DFT results

| formula | symmetry | method | static dielectric constant |
|---|---|---|---|
| monoclinic C2H4Ba2F2O6S2 | P2_1/c | r2SCAN and r2SCAN+rVV10 | 6.8 |
| orthorhombic Bi(TeO3)F | Pca2_1 | r2SCAN | 34.0 |